formula	symmetry	case	functional	remark	gallium-69 contact hyperfine constant [MHz]	⁶⁹Ga anisotropic hyperfine parameter b (A∥ = a + 2b) [MHz]
wurtzite gallium(III) nitride	P6_3mc, #186	platinum interstitial defect, charge +3, spin 1/2, about C1 symmetry, nucleus: Ga with 4 N at 1.82 to 2.22 Å, 1 Pt at 2.40 Å and 2 Ga at 2.63 to 2.73 Å, 2.4 Å from the atom with the most spin	HSE06	this charge is never the stable one; the isotropic part lacks core polarization	-72.3	4.10
β-gallia	C2/m, #12	titanium–lithium defect pair (Ti_Ga–Li_Ga), charge 0, spin 1/2, on the Ga site with 4 O at a mean 1.84 Å and the Ga site with 6 O at a mean 2.00 Å, about C1 symmetry, nucleus: Ga with 6 O at 1.92 to 2.08 Å, 2.01 Å from the atom with the most spin	PBEsol on HSE06 geometries	the isotropic part lacks core polarization	-56.1	-0.44
zincblende gallium(III) arsenide	-	oxygen–boron defect pair (O_As–B_Ga), charge 0, spin 1/2, about C3v symmetry, nucleus: Ga with 4 As at 2.45 to 2.47 Å, 3.61 Å from the atom with the most spin, mean of 3 alike	DD-PBE0 on HSE06 geometries	this charge is never the stable one; the isotropic part lacks core polarization	294	7.59